compound  space group  case  expt.  theory  remark  E_surf [J/m²]
(001) CuBiO3 surface  P21/c, monoclinic  film 4.2 angstroms in thickness  -  HSE06  -  0.3
(101) anatase titanium dioxide surface  -  film 14.0 angstroms in thickness  TiO2 (anatase, I41/amd): mean surface energy 0.74 J/m² (anhydrous surface)  PBEsol  -  0.6
(100) RuPd2NiGe2 surface  P42/nmc, tetragonal  film 3.7 angstroms in thickness  -  PET-OMat-S (machine-learned potential)  -  1.4
(10-10) LaPd2Ga surface  P63/mmc, hexagonal  film 11.4 angstroms in thickness  -  HSE06  doubtful: it includes the strain energy of another functional's geometry  1.4
(001) Ca8Mg2Rh surface  C2/m, monoclinic  film 13.4 angstroms in thickness  -  r2SCAN+SOC  doubtful: it includes the strain energy of another functional's geometry  0.5
(110) ScZrIrAg surface  F-43m, cubic  film 7.0 angstroms in thickness  -  SG4  doubtful: it includes the strain energy of another functional's geometry  1.5
(100) ordered Y2Si0.5Ge0.5S surface  I-4m2, tetragonal  film 8.5 angstroms in thickness  -  HSE06  doubtful: it includes the strain energy of another functional's geometry  0.8
(0001) V4Mo surface  R-3m, rhombohedral  film 8.7 angstroms in thickness  -  HSE12s  doubtful: it includes the strain energy of another functional's geometry  3.1